Simulation summary

Formula; Case; Functional; Remark; Result
Mo replacing Al near the interface of amorphous Al2O3 on a single MoS2 layer; 2.0 Å into the amorphous Al2O3 from interface 1, at a site bonded to 4 O; HSE06+D3(BJ); "one site in one model; includes a wider rearrangement of the stack; the defect moves or rebonds away from this site; not converged with the cell's size; this method missed its lab check"; "transition level above valence band of monolayer MoS2 (+2/+1) 1.64 eV; transition level below conduction band of monolayer MoS2 (+2/+1) 0.48 eV; transition level above valence band of amorphous Al2O3 (+2/+1) 2.27 eV; transition level below conduction band of amorphous Al2O3 (+2/+1) 3.17 eV"
interstitial O near the interface of amorphous HfO2 on monolayer MoS2; 0.1 Å into the monolayer MoS2 from interface 1, bonded to 1 S at charge 0, bonded to 1 H + 1 Hf at charge -2; TASK; "one site in one model; one charge is only metastable; the same calculation in HSE06 missed its lab check"; transition level above valence band of monolayer MoS2 (0/-1) 1.95 eV
an O dangling bond (backed by one Si) near the interface of amorphous SiO2 on monolayer MoS2; 0.5 Å into the amorphous SiO2 from interface 1; HISS; "one site in one model; includes a wider rearrangement of the stack; the same calculation in HSE06 missed its lab check"; transition level above valence band of monolayer MoS2 (+1/-1) 1.09 eV
an S vacancy with added F near the interface of h-BN on monolayer MoS2; 1.5 Å into the monolayer MoS2 from interface 1; TASK; "one site in one model; one charge is only metastable; includes a wider rearrangement of the stack; the same calculation in HSE06 missed its lab check"; transition level above valence band of monolayer MoS2 (0/-1) 1.92 eV